Calculated properties

## Sn:HfO2 in the antipolar Pbca phase, 6.25 cation% Sn, epitaxial constraint: polar phase (111), biaxial strain 0%, orientation of lowest energy for this phase, 1 SQS, Hf30Sn2O64
r2SCAN+rVV10 results
effective coordination of Sn atoms: 6.9
d_mean(Sn), bond length: 2.130 Å
effective coordination of Hf atoms: 6.9
d_mean(Hf), bond length: 2.136 Å
effective coordination of O atoms: 3.5
d_mean(O), bond length: 2.134 Å